Calculated properties

| Crystal | Space group | System | Theory | Remark | Result |
|---|---|---|---|---|---|
| Gd-Nb co-doped m-ZrO2 (P21/c), 12.5 cat% Gd and 12.5 cat% Nb | - | zero pressure, one Zr24Gd4Nb4O64 SQS | r2SCAN+rVV10 | not checked against measurements | relative energy with respect to the ferroelectric Pca2_1 phase -9.9 meV per formula unit |
| hydroxylated monoclinic HfO2(-111), with 2.3 terminal OH and 2.3 bridging OH per nm² | - | surface Hf atom (bonded to 6 O, and to Cl of the adsorbate; 1.6 Å below the adsorbate-free surface's top heavy atom) beside intact adsorbed SiMe3Cl, coverage 0.76 per nm² | HSE06 ΔSCF on r2SCAN+rVV10 geometries | its lab check passed, but had no case like this; at best metastable, as a reacted form is lower; less sure for a transition metal in a compound | binding energy offset of the hafnium 4f7/2 photoemission peak from the substrate's own peak 0.32 eV |
| bixbyite In2O3 | Ia-3 | vacancy of In next to interstitial H, charge -2, C1 symmetry, atom: the defect's H, with 1 O as neighbours | r²SCAN | - | Einstein frequency along the stiffest axis (all other atoms fixed) 3209 cm^-1; middle principal Einstein frequency of the atom with the rest of the lattice held fixed 962 cm^-1; single-atom vibrational frequency in the softest direction with all other atoms frozen 730 cm^-1 |
| tetragonal BaTiO3 | P4mm | N on O's site, on the 2c site with 2 Ti neighbours at a mean 1.99 Å | r²SCAN | the perfect host is probably unstable at 0 K; the spin is unsure | on-site magnetic moment of N in the +2 charge state, integrated over the PAW sphere 0.47 μ_B; on-site magnetic moment of N in the 0 charge state, integrated over the PAW sphere 0.54 μ_B |
| silicon–antimony neutral-atom pair in isolation | - | lowest unrestricted SCF solution located | scalar-relativistic r2SCAN | - | total spin squared ⟨S²⟩ at an interatomic distance of 1.3 Å 0.76; total spin squared ⟨S²⟩ at an interatomic distance of 1.4 Å 0.76; total spin squared ⟨S²⟩ at an interatomic distance of 1.5 Å 0.76; total spin squared ⟨S²⟩ at an interatomic distance of 1.6 Å 0.76; total spin squared ⟨S²⟩ at an interatomic distance of 1.8 Å 0.76; total spin squared ⟨S²⟩ at an interatomic distance of 2 Å 0.76 |
| hydrogenated amorphous silicon carbonitride (SiCN:H) with 21% H (modelled as Si46N32C26H28) | - | reaction Si-C + H2O → Si-OH + H-C of one molecule with one Si-C bond, at one 2.08 Å bond picked as typical, with the attacked Si bonded to 1 H, 1 N and 2 C, and the leaving C to 1 H and 3 Si at angles of 93°, 120° and 138° to the bond | rev-vdW-DF2 on r2SCAN+rVV10 geometries | barely checked against measurements; the glass is a bond-switching model; this glass's gap and easiest reactions may be those of defects; probably about 0.2 eV too low, to judge by coupled cluster on molecules | barrier height ΔE‡ relative to the infinitely separated molecule and glass 1.50 eV; activation energy relative to the molecule's lowest-energy state next to the bond 1.15 eV |
| pristine α-Al2O3(0001) | - | surface Al atom (bonded to 3 O, and to O of the adsorbate; 0.5 Å above the adsorbate-free surface's top heavy atom) beside reacted acetic acid (split into C2H3O2 (on Al) and H (on O)), coverage 0.73 × 10¹⁴ cm⁻² | PBEsol ΔSCF on r2SCAN+rVV10 geometries | other products may be lower | binding energy offset of the aluminum 2p3/2 photoemission peak from the substrate's own peak 0.20 eV |
| WC | P-6m2 | free-standing 4.97 nm thick (0001) film, 35 atomic layers, both faces W-terminated, 300 K, current along [1-100] | PBEsol on rescaled r2SCAN geometries | not checked against measurements | width-normalised Sharvin conductance GSh/W 20.8 G₀/nm; ballistic conductance normalised to cross-sectional area 0.325 ×10¹⁵ S/m²; ballistic conductance per area normalized to the bulk value 1.07; conductivity ratio σ/σ_bulk assuming equal, constant relaxation times 1.08 |
| 2H-molybdenum(IV) telluride | - | P_i, under the most favourable growth conditions for the dopant, Δμ_P = -0.53 eV relative to the elemental phase | r2SCAN+rVV10 with HSE06 band edges | a lower state may be missing; not checked against measurements | formation energy (charge +1, Fermi level at VBM) 0.89 eV; formation energy (charge -1, Fermi level at VBM) 3.04 eV; formation energy with the Fermi level at midgap 1.48 eV |
| Mo3Al | Pm-3n | chemical (antisite) disorder, long-range atomic order 0.89, ordered limit 1, random limit 0 | GGA-PBEsol | - | electronic density of states at the Fermi energy, N(EF) 0.48 states/(eV atom); ΔE per atom with respect to the ideal crystal 0.052 eV/atom |
| a-Al2O3 on a-SiO2 | - | Al atom (bonded to 4 O at 1.72 to 1.88 Å; 3.9 Å from the defect's centre; 4.7 Å into the amorphous Al2O3 from the interface) at interstitial H (charge +1; 5.1 Å into the amorphous Al2O3 from the interface) in a stack | HSE06 ΔSCF | atoms' shifts narrowly missed their lab check; one small model of the interface; includes a wider rearrangement of the stack; the frozen core made Al's shifts 12% off in test molecules | Al 2p BE shift (reference: mean peak position inside the amorphous Al2O3, defect absent) 0.67 eV |
| gaseous Hf(OMe)2 | - | name: dimethoxohafnium | binary-encounter-Bethe (BEB) theory on Hartree-Fock orbitals with an ωB97M-V threshold | not checked against measurements; Hartree-Fock's electronic state may differ from DFT's | total electron-impact ionization cross section Q_ion(50 eV) 13.0 Å²; total electron-impact ionization cross section Q_ion(70 eV) 13.6 Å²; total electron-impact ionization cross section Q_ion(100 eV) 13.2 Å²; total electron-impact ionization cross section Q_ion(200 eV) 10.6 Å²; total electron-impact ionization cross section Q_ion(500 eV) 6.31 Å²; total electron-impact ionization cross section Q_ion(1000 eV) 3.85 Å² |
| CH3C* → CH3* + C* on N/Ti-terminated TiN(100) | - | - | harmonic transition-state theory on RPBE//rev-vdW-DF2 | - | log10(kf/s⁻¹) at 200 °C -4.0; log10(kf/s⁻¹) at 300 °C -1.0; log10(kf/s⁻¹) at 400 °C 1.2; log10(k_rev/s⁻¹) at 300 °C, per site at unit coverages 4.2 |
| the gas-phase reaction [InH2Me]2 → 2 InH2Me | - | - | a collision-limit estimate on PBE0-D3(BJ) | not checked against measurements | log10(k∞,max/s⁻¹) at 200 °C 7.4; log10(k∞,max/s⁻¹) at 300 °C 9.3; log10(k∞,max/s⁻¹) at 400 °C 10.7 |
| aqueous-phase Si-N cleavage by HF + HCl in Si(OH)3-NHSiH3 (SiN cluster model) | - | reactants plus 3 explicit H2O, preformed etchant complex conc. 1 M, associative mechanism | B3LYP-D4/C-PCM | this method missed its lab check; ωB97M-V's Si-N barriers are far below those from measured etch rates | Gibbs free energy increase at 25 °C between the two points that define the ωB97M-V barrier 27.1 kJ/mol |
| CH3CH(CH2)CH3 transfer from adsorbed Ta(CH3CH(CH2)CH3)Cl4 to the Al-terminated Al3Ta(110) surface to leave adsorbed TaCl4 | - | - | harmonic transition-state theory on r2SCAN+rVV10//rev-vdW-DF2 | the same calculation in rev-vdW-DF2 missed its lab check on barriers | log10(kf/s⁻¹) at 200 °C 5.2; log10(kf/s⁻¹) at 300 °C 6.5; log10(kf/s⁻¹) at 400 °C 7.5 |